| Formula | Symmetry | Functional | Lattice constant a [Å] | Lattice constant c [Å] | Density [g/cm³] | Mean distance to the nearest neighbour [Å] |
|---|---|---|---|---|---|---|
| trigonal Cd6SSe2Te3 | P3m1 | DFT-PBEsol | 4.405 | 21.60 | 5.707 | 2.646 |